{"compound": "Ba2Au7Sb", "space_group": "P-4m2", "method": "r2SCAN", "Fermi-level density of states [per eV per atom]": 0.30}
{"compound": "La₂PdZn₃", "space_group": "Pmm2, orthorhombic", "method": "r2SCAN", "Fermi-level density of states [per eV per atom]": 0.70}
{"compound": "Ni₅IrGa₆", "space_group": "C2/m, monoclinic", "method": "r2SCAN", "Fermi-level density of states [per eV per atom]": 0.49}
{"compound": "ScFe₄B₂", "space_group": "Cmmm, orthorhombic", "method": "r2SCAN", "Fermi-level density of states [per eV per atom]": 0.50}
{"compound": "Ba₂PdAl₃", "space_group": "P6₃/mmc, hexagonal", "method": "r2SCAN", "Fermi-level density of states [per eV per atom]": 0.56}
{"compound": "Ca2AuGe", "space_group": "P21/m", "method": "r2SCAN", "Fermi-level density of states [per eV per atom]": 0.46}
{"compound": "CoNi₉Ga₂", "space_group": "P4/mmm, tetragonal", "method": "r2SCAN", "Fermi-level density of states [per eV per atom]": 0.61}
{"compound": "SmAsSe", "space_group": "P4/nmm, tetragonal", "method": "r2SCAN", "Fermi-level density of states [per eV per atom]": 0.14}